Computed values

monoclinic WTiV2O8 in Pm, +3.6% [010]/[001] shear strain; PBE; mean NN distance: 1.918 Å; shortest W nearest-neighbour distance: 1.893 Å; longest W–neighbour distance in the first coordination sphere: 2.021 Å
MnPS3 in C2/m, +1.6% biaxial strain in the (001) plane, other dimensions held; rev-vdW-DF2; mean NN distance: 2.160 Å; shortest P nearest-neighbour distance: 2.052 Å; longest P–neighbour distance in the first coordination sphere: 2.205 Å
monoclinic Sc2InAlN4 in P2/m, uniaxial [001] strain of +2.25%, laterally clamped; PBE; mean NN distance: 2.219 Å; shortest Sc nearest-neighbour distance: 2.214 Å; longest Sc–neighbour distance in the first coordination sphere: 2.349 Å
Mo2SSe3, two-dimensional (2D) nanosheet, biaxial strain ε∥ = -1.5%; r2SCAN; mean NN distance: 2.458 Å; thickness d from the bottommost to the topmost atom: 3.398 Å; shortest Mo nearest-neighbour distance: 2.393 Å; longest Mo–neighbour distance in the first coordination sphere: 2.530 Å
MoSTe, two-dimensional (2D) nanosheet, +2% uniaxial strain along the shortest lattice vector, other dimensions fixed; PBE; mean NN distance: 2.534 Å; thickness d from the bottommost to the topmost atom: 3.358 Å; shortest Mo nearest-neighbour distance: 2.438 Å; longest Mo–neighbour distance in the first coordination sphere: 2.738 Å
rhombohedral HfZrC2 in R-3m, +5.4% [0001]/[1-100] shear strain; PBEsol; mean NN distance: 2.286 Å; shortest Zr nearest-neighbour distance: 2.298 Å; longest Zr–neighbour distance in the first coordination sphere: 2.393 Å
rutile VO2 in P42/mnm, +2.25% biaxial strain parallel to (110), zero out-of-plane strain; PBEsol; mean NN distance: 1.929 Å; shortest V nearest-neighbour distance: 1.921 Å; longest V–neighbour distance in the first coordination sphere: 1.980 Å
cubic Hf2SiN4 in Fd-3m, +3% biaxial strain parallel to (111), zero out-of-plane strain; r2SCAN; mean NN distance: 1.968 Å; shortest Hf nearest-neighbour distance: 2.215 Å; longest Hf–neighbour distance in the first coordination sphere: 2.218 Å
monoclinic Ag2BiO3 in Pc, +3.38% [100]/[010] shear strain; r2SCAN; mean NN distance: 2.148 Å; shortest O nearest-neighbour distance: 2.091 Å; longest O–neighbour distance in the first coordination sphere: 2.349 Å
monoclinic GeSiO4 in P21/c, uniaxial [010] strain of +1%, laterally clamped; PBEsol; mean NN distance: 1.789 Å; shortest Ge nearest-neighbour distance: 1.865 Å; longest Ge–neighbour distance in the first coordination sphere: 1.907 Å
Cs2PbSnCl6 in P4/mmm, +2.25% shear strain between [110] and [001]; PBE; mean NN distance: 3.052 Å; shortest Pb nearest-neighbour distance: 2.839 Å; longest Pb–neighbour distance in the first coordination sphere: 2.884 Å
tetragonal In2SbAs in P-4m2; PBEsol; mean NN distance: 2.703 Å; lattice parameter a: 4.462 Å; unit cell dimension c: 6.305 Å; average of the 4 shortest interatomic distances from the In site: 2.733 Å